Crystal & Space group & System & Theory & Remark & Specific surface energy [J m-2] \\
\hline
AlPtY(112) & Pnma & - & r2SCAN & - & 1.5 \\
Ca2LiIBr2ClF(20-1) & P2_1/m & - & r2SCAN+rVV10 & perhaps lowered by a distortion & 0.2 \\
GaNiY(201) & Pnma & treated as non-magnetic & r2SCAN & - & 1.4 \\
GdKCs2H6(210) & Fm-3m & - & r2SCAN & - & 0.3 \\
BeB2O4 & R-3 & (21-31) surface & r2SCAN & - & 1.5 \\
CaCs4H4S(310) & I4/m & - & r2SCAN+rVV10 & - & 0.2 \\
La8Cs3Ge7Se9(112) & Cm & - & r2SCAN & - & 0.3 \\
Ti3Sc2C2N3(001) & I4/mmm & - & r2SCAN & - & 1.2 \\